Computed values

r2SCAN meta-GGA gives AlTaO4 in Cmc21 (-0.75% biaxial strain in the (001) plane) a total energy per atom referenced to zero strain of 1.347 meV atom⁻¹ and a direction-averaged in-plane stress σip (positive for tension) of -2.409 GPa.
GFN1-xTB (tight binding) predicts that ordered Ga0.25Al0.75As in P2/m (biaxial ε∥ = +1%, (100) plane) (remark: doubtful: it relaxed to a cell whose proportions differ from the given one's by over 8%) has a total energy per atom referenced to zero strain of 1.513 meV atom⁻¹ and a direction-averaged in-plane stress σip (positive for tension) of 1.397 GPa.
DFT (PBE) gives Sc2InN3 in P-3m1 (biaxial ε∥ = -1.2%, (0001) plane) a total energy per atom referenced to zero strain of 5.201 meV atom⁻¹ and a direction-averaged in-plane stress σip (positive for tension) of -5.522 GPa.
r²SCAN+D3(BJ)-ATM predicts that WS2 in P6_3/mmc ((0001) in-plane biaxial strain of +2.4%, no out-of-plane cell relaxation) has a total energy per atom referenced to zero strain of 19.51 meV atom⁻¹ and a direction-averaged in-plane stress σip (positive for tension) of 6.828 GPa.
MACE-MPA-0 (machine-learned potential) predicts that TiTaWVC2 in Pm (uniaxial strain ∥ [100]: +2.25%, transverse dimensions constant) has a total energy per atom referenced to zero strain of 7.791 meV atom⁻¹ and a tension-positive uniaxial stress of 8.581 GPa.
MACE-MPA-0 (machine-learned potential) gives InGa2AlO6 in R3 (uniaxial strain ∥ [0001]: +2%) a total energy per atom referenced to zero strain of 3.110 meV atom⁻¹ and a tension-positive uniaxial stress of 4.850 GPa.
MACE-MPA-0 (machine-learned potential) gives LuNi5 in P6/mmm (+1.2% biaxial strain in the (11-20) plane) a total energy per atom referenced to zero strain of 3.393 meV atom⁻¹ and a direction-averaged in-plane stress σip (positive for tension) of 3.351 GPa.
DFT (PBEsol) predicts that ordered Hg0.5Zn0.5Se in P3m1 (uniaxial strain ∥ [0001]: +2%) has a total energy per atom referenced to zero strain of 2.489 meV atom⁻¹ and a tension-positive uniaxial stress of 1.605 GPa.